Simulation summary

Within DFT-PBEsol, a Zn atom occupying a Ni lattice site (Zn(Ni)) (site 2 of 2) in TiNi4Al5 in P4/mmm (sublattice concentration 1/16) is found to have a mean density of states in a window of roughly ±0.4 eV centred on EF of 0.481 states/eV per atom.
A neutral Au-on-Ag antisite defect (Au(Ag)) in Au4AgZn2Al in R-3m (simulation box of 32 atoms) was studied in DFT-r2SCAN, where its mean density of states in a window of roughly ±0.4 eV centred on EF equals 0.254 states/eV per atom.